Crystal & Symmetry & Case & Theory & Remark & Isotropic hyperfine parameter a for ²⁷Al [MHz] & b(²⁷Al) = (A_∥ − A_iso)/2 [MHz] \\
\hline
α-Al2O3 & R-3c & Ca on Al's site, charge 0, spin 1/2, about C1 symmetry, nucleus: Al with 6 O at 1.80 to 2.15 Å, 1.86 Å from the atom with the most spin & PBEsol on HSE06 geometries & the isotropic part lacks core polarization & -14.5 & 0.09 \\